At the r²SCAN level, RbReO3 in Pm-3m (remark: the magnetic order is undecided) shows a maximum local moment m_max of 0.23 μB, a μ_0M_s of 0.00 T, an absolute spin polarisation at the Fermi level of 0.0 % and a ferromagnetic stabilization energy relative to the lowest competing magnetic order of -1 meV per magnetic atom.